DFT results

## wurtzite beryllia (P6_3mc, hexagonal), Sb dopant on a Be site (SbBe), in the q = +1 charge state
PBEsol (partly with r2SCAN force constants) + T-matrix results
remark: not checked against measurements; the defect's scattering is probably a little low; a weak resonance can come from the cell's size
phonon-scattering resonance frequency f_res: 1.9 THz

## SbH3 adsorbed on hydroxylated α-Al2O3(0001), with 15.3 bridging OH per nm², coverage 0.73 per nm², intact
ωB97M-V//r2SCAN+rVV10 results
remark: not checked against measurements
adsorption energy, negative when adsorption is favourable: -0.44 eV

## copper (Fm-3m, cubic), molybdenum as a solute on the (100) face, substitutional Mo on a top-layer Cu site at the step foot of unreconstructed vicinal (9 -1 1), 11.4 Å wide terraces, one Mo every 7.6 Å along the [011] step direction
DFT-PBEsol results
Δz above the unrelaxed step-edge atoms: -1.66 Å
lateral position relative to the bulk-terminated step edge (lower-terrace side positive): 1.34 Å
minimum Mo-Cu distance: 2.52 Å

## the aqueous cleavage of the Si-Si bond of SiH-Si under the dimer of a nine-atom cage cut from Si(100) and capped with H (a cluster model of silicon) by OH⁻, 3 further explicit waters, etchant at 1 mol/L, associative path
r2SCAN-D4/SMD//B3LYP-D4 results
remark: this method missed its lab check
ΔG‡ at 25 °C (maximum rise in G from the reactants or any prior minimum): 50.5 kJ mol⁻¹
log10 of the pseudo-first-order Eyring rate constant per bond in s⁻¹ at 25 °C and 1 mol/L etchant: 3.9

## clean (110) surface of tungsten, reaction HfCp(NMe2)3 → C11H22HfN3* + H* (by C-H scission; HfCp(NMe2)3 = (cyclopentadienyl)tris(dimethylamido)hafnium) at a full inhibitor layer of pyridine (bound by pyridine → C5H4N* + ½ H2; 4.7 per nm²), less one molecule per cell,, 1.48 nm² supercell
rev-vdW-DF2//r2SCAN+rVV10 results
remark: not checked against measurements; the inhibitors move aside, over an unknown barrier
transition-state energy relative to the separated reactants: 0.49 eV
activation energy Ea referenced to the adsorbed state: 1.45 eV
ΔETS, inhibited minus uninhibited surface, each at its best site: 3.16 eV

## isolated system of one neutral silicon atom and one neutral iodine atom, lowest state found, impact parameter b = 0, vs. Ecm
scalar-relativistic MP2 results
remark: not checked against measurements
r_min at 1000 eV: 0.563 Å

## gas-phase reaction SbH2(NEtMe) → SbH2 + NEtMe
PBE0-D3(BJ) results
remark: not checked against measurements
bond dissociation enthalpy (BDE) at 298 K: 191.2 kJ mol⁻¹
reaction entropy change at 298 K, 1 bar: 176 J/(mol K)

## vacancy-compensated Ga-doped Pca2₁ ZrO2, Ga on 6.25% of cation sites and vacancies on 1.56% of O sites, biaxially strained (+1%) (111) film, one Zr30Ga2O63 special quasi-random supercell, monodomain state, direction 1 the long axis and direction 3 the polar axis, with P measured from fluorite
r2SCAN+rVV10 results
clamped-ion piezoelectric coefficient e33: 0.58 C m⁻²
internal-relaxation part of the piezoelectric stress coefficient e33: -1.78 C m⁻²
clamped-ion elastic constant C33: 423 GPa

## the gas-phase dissociative ionization e⁻ + NbO2F → NbO2 + F⁺ + 2 e⁻
PBE0-D3(BJ)//ωB97X-D3(BJ) results
remark: not checked against measurements
thermodynamic threshold energy at 0 K: 23.37 eV

## surface reaction CH2CCHC_ads → CHCCHC_ads + H_ads on single-crystal Ru(10-11)
RPBE//rev-vdW-DF2 results
remark: not checked against measurements
energy of reaction with all species adsorbed separately: -0.26 eV

## (101) surface of α-cristobalite SiO2 with 4.9 Si–H bonds per nm², reaction HfCl4 → HfCl3* + Cl* (opening one of the surface's Si-O bonds), 1.63 nm² supercell
r2SCAN+rVV10 results
dTS(Hf–O) of the bond formed in the reaction: 2.07 Å
dTS(Cl–Si) of the bond formed in the reaction: 2.13 Å
dTS(Hf–Cl) of the bond cleaved in the reaction: 4.19 Å
dTS(O–Si) of the bond cleaved in the reaction: 1.93 Å
lower bound for the imaginary normal-mode frequency of the first-order saddle point: 14 cm^-1

## a-InGaZnO4 at a low density of 5.24 g/cm³, O atom (bonded to 1 In and 2 Ga; 4.00 Å from the defect) at interstitial H (charge +1; as a hydroxyl; nearest metals Ga at 2.4 Å, Zn at 2.5 Å, Ga at 2.7 Å, Ga at 3.4 Å and Zn at 3.5 Å)
DFT-r2SCAN results
remark: not checked against measurements; a learned potential made the glass; without the cell's charged background, about 0.2 eV higher per unit of positive charge; with the core hole its sign may differ
initial-state O 1s core-level shift (CLS) from the mean O binding energy in the defect-free film: 0.31 eV
initial-state contribution to the O 1s binding energy shift, referenced to the same atom with no defect present: 0.07 eV

## metallic rhodium (Fm-3m, cubic), freestanding 1.75 nm (110) film, 13 ML, T = 300 K, I ∥ [1-10]
PBEsol + non-self-consistent spin-orbit coupling on rescaled r2SCAN geometries results
remark: not checked against measurements; functionals differ widely on its moments
width-normalised Sharvin conductance GSh/W: 35.6 G₀/nm
conductance per unit cross-section in the ballistic limit: 1.59 ×10¹⁵ S/m²
(G_bal/A)/(G_bal/A)_bulk: 0.695
bulk-normalized conductivity (CRTA, same τ as bulk): 0.524

## gaseous InH3(SMe2)
PBE0-D3(BJ) results
molecular dipole moment: 4.12 D
HOMO energy, E_HOMO: -7.43 eV
calculated HOMO–LUMO gap: 6.97 eV
zero-point vibrational correction: 249.4 kJ mol⁻¹
standard-state entropy at 298 K: 384 J/(mol K)
harmonic wavenumber of the strongest infrared band: 1780 cm^-1

## CH3O* on Si-terminated Mo3Si(110)
rev-vdW-DF2 results
remark: this method missed its lab check
formation energy (gas-phase references: CH4, H2O, H2): 0.21 eV

## polar Pca2₁ phase of Hf0.5Zr0.5O2 with 6.25 cat.% Ge, biaxially strained (0%) (001) film, one Hf15Zr15Ge2O64 special quasi-random supercell, monodomain state, direction 1 the long axis and direction 3 the polar axis, with P measured from fluorite
DFT-PBEsol results
remark: not checked against measurements
effective d33 of a film clamped by its substrate, along the film normal: -4.43 pm/V

## amorphous In-Ga-Zn oxide (In:Ga:Zn = 2:1:1), Zn atom (bonded to 5 O; to 4 O without the defect; 3.55 Å from the defect) at an O vacancy holding one H (charge -1; as H on metal; the missing O was bonded to 2 In and 2 Zn; nearest metals Zn at 1.5 Å, In at 2.1 Å, In at 2.2 Å, Zn at 2.4 Å and In at 3.4 Å)
LAK on r2SCAN geometries results
remark: such values missed their lab check; a learned potential made the glass; it may ionize in a larger cell; metals trap two of the electrons, and in HSE06 such forms are almost never as stable as charge +1
⁶⁷Zn NMR quadrupolar coupling parameter C_Q: 15.6 MHz

## isolated system of one neutral scandium atom and one neutral ruthenium atom, lowest state found, impact parameter b = 0, vs. Ecm
scalar-relativistic ωB97M-V results
remark: not checked against measurements
r_min at 1000 eV: 0.582 Å
r_min at 3000 eV: 0.3999 Å

## o-hafnium dioxide (Pca2_1, orthorhombic), Al dopant on a Hf site (AlHf), charge 0, spin 1/2, about C1 symmetry, nucleus: Hf with 7 O at 2.01 to 2.44 Å, 2.44 Å from the atom with the most spin
DFT-HSE06 results
remark: a lower, rearranged state exists; the electron may be partly the host's own; the isotropic part lacks core polarization
Hf-177 isotropic HFCC: -10.1 MHz
dipolar ¹⁷⁷Hf hyperfine coupling constant T (A∥ = a_iso + 2T): -0.28 MHz

## rutile MgF2 (P42/mnm), Sn on Mg's site
DD-RSH-CAM results
minimum Sn–F interatomic distance in charge state -2: 2.30 Å
displacement of Sn from the lattice site in charge state -2: 0.04 Å

## junction with 6 atomic layers of NaCl-type TiN(001) sandwiched between bcc W(110) electrodes, layers named in order from the bottom, domain matching 15:12:15 in surface cells, strain within 2.2%, close-packed rows offset in azimuth by 8° then 8° relative to the preceding layer
LAK + Landauer transport results
remark: the same calculation in r2SCAN missed its lab check on sharp joins of pure metals; an idealized interface
resistance-area product: 3.61 fΩ m²
average probability of electron reflection: 71.5 %
areal Landauer conductance: 0.1979 ×10¹⁵ S/m²

## β-Si3N4(0001) with 6.0 NH2 and 6.0 NH per nm², F atom (bonded to Hf; one of 2 alike) of intact adsorbed HfF4, coverage 0.67 per nm²
r2SCAN on r2SCAN+rVV10 geometries results
net Bader charge of the fluorine atom in the ground state: -0.68 e
Bader charge on F in the core-hole state, including the charge of the hole: 0.07 e
number of electrons gained by the adsorbate on core-hole formation from Bader analysis, which overestimates the charge transfer: 0.15

## Ir(111)-(2×2)-O (θ = 1/4, fcc sites), C atom (bonded to 3 H and C) of intact adsorbed EtSH, θ = 0.98 nm⁻²
RPBE ΔSCF on r2SCAN+rVV10 geometries results
remark: its lab check passed, but had no case like this; the hole is probably overscreened in this small cell
C 1s BE (vs. EF, one-point calibration to experiment): 285.33 eV

## gaseous SbHMe⁺, singlet, cation of: hydrido(methyl)antimony
ωB97X-D3(BJ) results
ZPVE: 1.138 eV
lowest harmonic frequency: 132 cm^-1
maximum harmonic wavenumber ν̃_max: 3203 cm^-1